Crystal  System  Functional  Remark  Intrinsic coercive field for forward switching, from the steepest slope of the energy path [MV/cm]  Theoretical intrinsic coercivity from the steepest slope of the polarization-reversal path, backward [MV/cm]
tin-doped Hf0.5Zr0.5O2 in the polar Pca2_1 phase, Sn on 12.5% of cation sites  σ = 0, one Hf14Zr14Sn4O64 SQS supercell, coherent polarization reversal with polar/spacer layer exchange  DFT-LDA  the same calculation in r2SCAN+rVV10 missed its lab check; real films switch at far lower fields  15.5  15.3
cerium-doped ZrO2 in the polar Pca2_1 phase, Ce on 6.25% of cation sites  ε = -2% (biaxial), (111) film, Zr30Ce2O64 SQS supercell, uniform P reversal, oxygen moving across the cation planes via a Pbcm structure  DFT-LDA  the same calculation in r2SCAN+rVV10 missed its lab check; real films switch at far lower fields  15.4  14.0
Hf0.5Zr0.5O2:Al (Pca2₁, 6.25% cation-site substitution, 1.56% of O sites vacant for charge balance)  ε = -2% (biaxial), (001) film, Hf15Zr15Al2O63 SQS supercell, uniform P reversal, oxygen moving across the cation planes via a Pbcm structure  r2SCAN meta-GGA  the same calculation in r2SCAN+rVV10 missed its lab check; real films switch at far lower fields  17.0  13.5
wurtzite GaN alloyed with Mg and Si at 12.5% and 12.5% of the cation sites, respectively  unstressed, one Ga36Mg6Si6N48 SQS, uniform polarity inversion across the flat-layer hexagonal state  r2SCAN+rVV10  this method missed its lab check; real films switch at far lower fields  42.7  42.7
ZrO2:Fe (Pca2₁, 12.5% cation-site substitution, 3.12% of O sites vacant for charge balance)  zero external stress, single Zr28Fe4O62 SQS cell, concerted ferroelectric switching by O migration across the cation layers via Pbcm  r2SCAN meta-GGA  the same calculation in r2SCAN+rVV10 missed its lab check; includes an atom's hop to another site; an electronic state is unsure; real films switch at far lower fields  14.6  11.9
Hf0.5Zr0.5O2:Sc (Pca2₁, 6.25% cation-site substitution, 1.56% of O sites vacant for charge balance)  ε = 0% (biaxial), (111) film, Hf15Zr15Sc2O63 SQS supercell, uniform P reversal, oxygen moving across the cation planes via a Pbcm structure  r2SCAN meta-GGA  the same calculation in r2SCAN+rVV10 missed its lab check; real films switch at far lower fields  17.8  17.4
cation–anion codoped Pca2₁ HfO2 (Y on 6.25% of cation sites, F on 3.12% of anion sites)  zero external stress, single Hf30Y2O62F2 SQS cell, concerted ferroelectric switching by O migration across the cation layers via Pbcm  r2SCAN+rVV10  this method missed its lab check; real films switch at far lower fields  17.1  17.1
scandium-doped wurtzite GaN (8.33% of cation sites)  (0001)-oriented film at +3% epitaxial strain, biaxial, one Ga44Sc4N48 special quasirandom structure, uniform switching through the hexagonal layered (h-BN-type) phase  DFT (PBEsol)  the same calculation in r2SCAN+rVV10 missed its lab check; real films switch at far lower fields  28.2  28.2
Y,Ge-codoped polar orthorhombic (Pca2_1) ZrO2 with Y on 6.25% and Ge on 3.12% of the cation sites and compensating vacancies on 1.56% of the O sites  cell relaxed to zero stress, single Zr29Y2GeO63 SQS, all units switched together via the tetragonal structure  r2SCAN meta-GGA  the same calculation in r2SCAN+rVV10 missed its lab check; real films switch at far lower fields  7.8  4.8
Hf0.5Zr0.5O2:La (Pca2₁, 6.25% cation-site substitution, 1.56% of O sites vacant for charge balance)  ε = +2% (biaxial), (001) film, Hf15Zr15La2O63 SQS supercell, uniform P reversal, oxygen moving across the cation planes via a Pbcm structure  DFT-LDA  the same calculation in r2SCAN+rVV10 missed its lab check; real films switch at far lower fields  15.8  15.3
orthorhombic Pca2_1 HfO2 doped with Sn on 6.25% of the cation sites, with uncompensated vacancies on 3.12% of the O sites  cell relaxed to zero stress, single Hf30Sn2O62 SQS, all units switched together via the tetragonal structure  r2SCAN meta-GGA  the same calculation in r2SCAN+rVV10 missed its lab check; the tetragonal structure is distorted; real films switch at far lower fields  14.7  9.0
indium-doped wurtzite AlN (33.3% of cation sites)  (0001)-oriented film at -1% epitaxial strain, biaxial, one Al32In16N48 special quasirandom structure, uniform switching through the hexagonal layered (h-BN-type) phase  r2SCAN+rVV10  this method missed its lab check; real films switch at far lower fields  47.5  47.8
Ga,Sc-codoped polar orthorhombic (Pca2_1) Hf0.5Zr0.5O2 with Ga on 3.12% and Sc on 3.12% of the cation sites and compensating vacancies on 1.56% of the O sites  σ = 0, one Hf15Zr15GaScO63 SQS supercell, coherent polarization reversal with polar/spacer layer exchange  r2SCAN meta-GGA  the same calculation in r2SCAN+rVV10 missed its lab check; another path to the same state is lower; real films switch at far lower fields  13.6  10.9
Hf0.5Zr0.5O2:Sr (Pca2₁, 3.12% cation-site substitution, 1.56% of O sites vacant for charge balance)  zero external stress, single Zr16Hf15SrO63 SQS cell, concerted ferroelectric switching by O migration across the cation layers via Pbcm  r2SCAN meta-GGA  the same calculation in r2SCAN+rVV10 missed its lab check; real films switch at far lower fields  17.2  17.5
ZrO2:Ni (Pca2₁, 3.12% cation-site substitution, 1.56% of O sites vacant for charge balance)  σ = 0, one Zr31NiO63 SQS supercell, coherent polarization reversal with polar/spacer layer exchange  DFT-LDA  the same calculation in r2SCAN+rVV10 missed its lab check; real films switch at far lower fields  9.5  6.9
lutetium-doped wurtzite AlN (33.3% of cation sites)  unstressed, one Al32Lu16N48 SQS, uniform polarity inversion across the flat-layer hexagonal state  DFT-LDA  the same calculation in r2SCAN+rVV10 missed its lab check; real films switch at far lower fields  15.7  15.7